DFT results

With r²SCAN shifted to the HSE06 gap, we obtain for AgLaO₂ in R-3m a refractive index in the long-wavelength limit of 2.07, an ε∞ of 4.28, a RI at 589 nm of 2.15, an optical anisotropy Δn in the long-wavelength limit of 0.071, a refractive-index anisotropy at 589 nm of 0.095 and a νd of 18. With r²SCAN shifted to the HSE06 gap+SOC, we obtain for Bi₂OS₂ in Ibam a refractive index in the long-wavelength limit of 3.55, an ε∞ of 12.6, a RI at 589 nm of 4.75, an optical anisotropy Δn in the long-wavelength limit of 0.770, a refractive-index anisotropy at 589 nm of 1.646 and a direct optical absorption onset E_onset at 1 μm⁻¹ of 1.74 eV. With r²SCAN+rVV10 shifted to the HSE06 gap, we obtain for HgCd3Br8 in R-3m a refractive index in the long-wavelength limit of 2.04, an ε∞ of 4.17, a RI at 589 nm of 2.11, an optical anisotropy Δn in the long-wavelength limit of 0.034, a refractive-index anisotropy at 589 nm of 0.035 and a νd of 21. Calculations on Ag₂Ba₅F₁₂ in C2/m with r²SCAN shifted to the HSE06 gap yield a refractive index in the long-wavelength limit of 1.53, an ε∞ of 2.34, a RI at 589 nm of 1.54, an optical anisotropy Δn in the long-wavelength limit of 0.002, a refractive-index anisotropy at 589 nm of 0.003 and a νd of 67. Calculations on ordered Ga₀.₂₅Al₀.₇₅N in Cm with r²SCAN shifted to the HSE06 gap yield a refractive index in the long-wavelength limit of 2.05, an ε∞ of 4.20, a RI at 589 nm of 2.09, an optical anisotropy Δn in the long-wavelength limit of 0.035, a refractive-index anisotropy at 589 nm of 0.039 and a νd of 40. Calculations on Cs₂S₆ThU in Fm-3m with r²SCAN+rVV10 shifted to the HSE06 gap yield a refractive index in the long-wavelength limit of 2.59, an ε∞ of 6.68, a RI at 589 nm of 3.92, a direct optical absorption onset E_onset at 1 μm⁻¹ of 2.09 eV, a theoretical excess of the optical onset over the energy gap of 0.53 eV and a direct optical absorption onset E_onset at 10 μm⁻¹ of 2.13 eV. With r²SCAN shifted to the HSE06 gap, we obtain for RaTaF7 in P21/m a refractive index in the long-wavelength limit of 1.55, an ε∞ of 2.41, a RI at 589 nm of 1.56, an optical anisotropy Δn in the long-wavelength limit of 0.012, a refractive-index anisotropy at 589 nm of 0.012 and a νd of 82. Calculations on C₁₄H₁₈ in P2₁/c with r²SCAN+rVV10 shifted to the HSE06 gap yield a refractive index in the long-wavelength limit of 1.70, an ε∞ of 2.88, a RI at 589 nm of 1.72, an optical anisotropy Δn in the long-wavelength limit of 0.152, a refractive-index anisotropy at 589 nm of 0.173 and a νd of 40. With r²SCAN+rVV10 shifted to the HSE06 gap, we obtain for Br₆K₂Pu in C2/m a refractive index in the long-wavelength limit of 1.87, an ε∞ of 3.50, a RI at 589 nm of 1.99, an optical anisotropy Δn in the long-wavelength limit of 0.051, a refractive-index anisotropy at 589 nm of 0.128 and a direct optical absorption onset E_onset at 1 μm⁻¹ of 2.23 eV. With r²SCAN shifted to the HSE06 gap, we obtain for B₈Ge₂H₂K₄O₁₉ in C2/c a refractive index in the long-wavelength limit of 1.57, an ε∞ of 2.45, a RI at 589 nm of 1.58, an optical anisotropy Δn in the long-wavelength limit of 0.038, a refractive-index anisotropy at 589 nm of 0.039 and a νd of 77. Calculations on Cl₃CsKTl in P2₁/m with r²SCAN+rVV10 shifted to the HSE06 gap yield a refractive index in the long-wavelength limit of 1.74, an ε∞ of 3.02, a RI at 589 nm of 1.78, an optical anisotropy Δn in the long-wavelength limit of 0.034, a refractive-index anisotropy at 589 nm of 0.035 and a νd of 27. Calculations on AsCu₂O₇V in Cm with r²SCAN shifted to the HSE06 gap yield a refractive index in the long-wavelength limit of 1.99, an ε∞ of 3.96, a RI at 589 nm of 2.05, an optical anisotropy Δn in the long-wavelength limit of 0.232, a refractive-index anisotropy at 589 nm of 0.259 and a νd of 20. With r²SCAN shifted to the HSE06 gap, we obtain for Cu₂O₅W in C2/m a refractive index in the long-wavelength limit of 2.04, an ε∞ of 4.14, a RI at 589 nm of 2.11, an optical anisotropy Δn in the long-wavelength limit of 0.061, a refractive-index anisotropy at 589 nm of 0.070 and a νd of 16. With r²SCAN shifted to the HSE06 gap, we obtain for As₂CaGa₂ in P6₃/mmc a refractive index in the long-wavelength limit of 3.39, an ε∞ of 11.5, a RI at 589 nm of 3.97, an optical anisotropy Δn in the long-wavelength limit of 0.147, a refractive-index anisotropy at 589 nm of 0.014 and a direct optical absorption onset E_onset at 1 μm⁻¹ of 1.09 eV. Calculations on Cs2MnW3O12 in R-3m with r²SCAN+U shifted to the HSE06 gap yield a refractive index in the long-wavelength limit of 2.27, an ε∞ of 5.15, a RI at 589 nm of 2.39, an optical anisotropy Δn in the long-wavelength limit of 0.147, a refractive-index anisotropy at 589 nm of 0.180 and a νd of 12. With r²SCAN+U shifted to the HSE06 gap, we obtain for K2Co(SeO3)2 in C2/m a refractive index in the long-wavelength limit of 1.79, an ε∞ of 3.21, a RI at 589 nm of 1.82, an optical anisotropy Δn in the long-wavelength limit of 0.166, a refractive-index anisotropy at 589 nm of 0.180 and a νd of 41. Calculations on CoMg₁₄O₁₆Zn in Pmmm with r²SCAN+U shifted to the HSE06 gap yield a refractive index in the long-wavelength limit of 1.72, an ε∞ of 2.97, a RI at 589 nm of 1.74, an optical anisotropy Δn in the long-wavelength limit of 0.011, a refractive-index anisotropy at 589 nm of 0.013 and a νd of 60. Calculations on Cl₂HgO₂PbSr in Cm with r²SCAN shifted to the HSE06 gap yield a refractive index in the long-wavelength limit of 2.01, an ε∞ of 4.02, a RI at 589 nm of 2.06, an optical anisotropy Δn in the long-wavelength limit of 0.059, a refractive-index anisotropy at 589 nm of 0.064 and a νd of 24. With r²SCAN shifted to the HSE06 gap, we obtain for Er₂S₅Zr in Pnma a refractive index in the long-wavelength limit of 2.81, an ε∞ of 7.91, a RI at 589 nm of 3.06, an optical anisotropy Δn in the long-wavelength limit of 0.065, a refractive-index anisotropy at 589 nm of 0.095 and a direct optical absorption onset E_onset at 1 μm⁻¹ of 2.52 eV. Calculations on Sr2ZrSe4 in Pbam with r²SCAN+rVV10 shifted to the HSE06 gap yield a refractive index in the long-wavelength limit of 2.58, an ε∞ of 6.66, a RI at 589 nm of 3.00, an optical anisotropy Δn in the long-wavelength limit of 0.150, a refractive-index anisotropy at 589 nm of 0.540 and a direct optical absorption onset E_onset at 1 μm⁻¹ of 2.09 eV. Calculations on BiHSr₂ in P4/nmm with r²SCAN+rVV10 shifted to the HSE06 gap yield a refractive index in the long-wavelength limit of 2.89, an ε∞ of 8.34, a RI at 589 nm of 3.52, an optical anisotropy Δn in the long-wavelength limit of 0.027, a refractive-index anisotropy at 589 nm of 0.019 and a direct optical absorption onset E_onset at 1 μm⁻¹ of 1.70 eV. With r²SCAN+U shifted to the HSE06 gap, we obtain for Br₂Cl₄K₂U in C2/m a refractive index in the long-wavelength limit of 1.68, an ε∞ of 2.83, a RI at 589 nm of 1.71, an optical anisotropy Δn in the long-wavelength limit of 0.028, a refractive-index anisotropy at 589 nm of 0.032 and a νd of 33. With r²SCAN+U shifted to the HSE06 gap, we obtain for Br₈Ce₃K in C2/m a refractive index in the long-wavelength limit of 1.97, an ε∞ of 3.87, a RI at 589 nm of 1.99, an optical anisotropy Δn in the long-wavelength limit of 0.302, a refractive-index anisotropy at 589 nm of 0.411 and a direct optical absorption onset E_onset at 1 μm⁻¹ of 1.10 eV. With r²SCAN+rVV10 shifted to the HSE06 gap, we obtain for Bi₂CrK₃Se₆ in C2/m a refractive index in the long-wavelength limit of 2.84, an ε∞ of 8.06, a RI at 589 nm of 3.23, an optical anisotropy Δn in the long-wavelength limit of 0.374, a refractive-index anisotropy at 589 nm of 0.563 and a direct optical absorption onset E_onset at 1 μm⁻¹ of 1.98 eV.